When CS₂ (space group Pnma) is calculated with DD-RSH-CAM, the calculated smallest direct gap is 6.097 eV.
We ran GFN1-xTB (tight binding) on the silver calcium chloride Ag₂CaCl₄ (space group C2/m) (remark: doubtful: it relaxed to a cell whose proportions differ from the given one's by over 8%) and found that its bulk modulus K is 26 GPa.
When ordered Hf₀.₇₅Zr₀.₂₅O₂ (space group Amm2) (+2% (001) biaxial strain) is calculated with r²SCAN, the longest Zr bond length in the first coordination shell is 2.091 Å and the out-of-plane strain normal to (001) is -0.785 %.
When ordered VS₀.₈Se₁.₂ (space group P3m1) is calculated with r2SCAN+D3(BJ), the density of states within about 0.4 eV of the Fermi energy is 0.639 states/eV per atom.
When anatase TiO₂ (+2% (001) biaxial strain) is calculated with PBEsol, the lowest ω_opt(Γ) (< 0 if imaginary) is 97.41 1/cm, the ε∞ (isotropic average) is 6.785, the polarization-averaged long-wavelength refractive index is 2.605 and the refractive index difference ne − no is -0.091. Experimentally, unstrained TiO2 (anatase, I41/amd) has an electronic permittivity of 6.25 (single crystal, from square of refractive index), a refractive index of 2.55 (in air) and a size of the birefringence of 0.073 (at 589 nm, uniaxial negative).
When Sr₃TeS₆ (space group C2/m) is calculated with HSE06, the calculated bandgap energy is 0.90 eV.
We ran PBEsol on FeRh₂Ag intermetallic (space group P4/mmm) (remark: not the ground state) and found that its atomic volume is 13.6 Å³ per atom.
When the strontium palladium zinc germanide Sr₂Pd₃ZnGe₄ (space group P4̄m2) (+1% strain along the [001] axis, no transverse cell relaxation) is calculated with WC, the density of states within about 0.2 eV of the Fermi energy is 0.459 states/eV per atom.
We ran PET-OMAD-S (machine-learned potential) on the zirconium molybdenum nitride Zr₄MoN₄ (space group I4/m) (remark: without LO-TO splitting) and found that its ω_max(Γ) is 583 1/cm.
When ordered In₀.₆₂₅Ga₀.₃₇₅As (space group Pm) is calculated with SevenNet-l3i5 (machine-learned potential), the lowest ω_opt(Γ) (< 0 if imaginary) is 45.47 1/cm.
We ran HSE06+BSE on Mg₂SiO₄ (space group P3̄m1) (-2.4% (0001) biaxial strain) and found that its lowest direct exciton binding energy is 0.756 eV and its refractive index n at 589 nm with electron-hole interaction is 1.719. Experiment gives unstrained Mg2SiO4 (forsterite) a refractive index of 1.67 (at 589 nm, single value for birefringent crystal).
We ran PET-OMAD-S (machine-learned potential) on luzonite Cu₃AsS₄ (-2.4% (100) biaxial strain) and found that its E(ε) − E(0) is 5.332 meV atom⁻¹ and its average in-plane normal stress (+ tensile, − compressive) is -2.006 GPa.
When C14H18Br2At2N2 (space group P-1) (+1.5% uniaxial strain along [100]) is calculated with r2SCAN+D3(BJ)-ATM+SOC, the calculated smallest direct gap is 2.307 eV.
When C₃H₉ClSi (space group P2₁/m) is calculated with r²SCAN, the calculated bandgap energy is 6.42 eV.
We ran r²SCAN on Ba3SrMg4 (space group P4/mmm) (-1.5% uniaxial strain along [001]) (remark: doubtful) and found that its E(ε) − E(0) is 0.275 meV atom⁻¹.
We ran r²SCAN on Al₄BP₅ (space group I4̄m2) and found that its calculated smallest direct gap is 1.322 eV.
We ran rev-vdW-DF2 on Pd₃Cu₃Sn₂ intermetallic (space group Pmmm) and found that its density of states within about 0.2 eV of the Fermi energy is 0.415 states/eV per atom.
We ran HSE06 on AuCuIn₂ intermetallic (space group P6̄m2) (remark: doubtful) and found that its average Fermi velocity is 11.57 10⁵ m/s.
When the calcium antimonide CaSb₄ (space group P2₁/c) is calculated with r²SCAN, the formation enthalpy is -0.39 eV atom⁻¹.
When Ti4MoC2N3 (space group R3m) is calculated with PET-OMat-S (machine-learned potential), the elastic stiffness coefficient c44 is 177.5 GPa, the Poisson's ratio (Hill) is 0.260, the polycrystalline longitudinal elastic wave velocity vl is 8.890 km/s, the speed of sound (shear waves, polycrystal) is 5.063 km/s and the elastic-constant Debye temperature TD is 779.6 K.
We ran r2SCAN+D3(BJ) on C₄H₆N₂S₂Pb (space group Pmmn) (remark: doubtful) and found that its electron effective mass m* is 0.69 m_0.
When the yttrium cobalt aluminum silicide Y₃CoAl₃Si₂ (space group P6̄2m) ([0001]–[11̄00] shear strain: +1.5%) is calculated with LDA, the density of states within about 0.2 eV of the Fermi energy is 0.288 states/eV per atom.
When ZnCd₅STe₅ (space group P3m1) is calculated with r2SCAN+SOC, the atomic volume is 32.4 Å³ per atom.
We ran HSE06 on the lithium magnesium yttrium sulfide Li₂MgY₃S₆ (space group C2/m) and found that its density of states within about 0.4 eV of the Fermi energy is 0.207 states/eV per atom.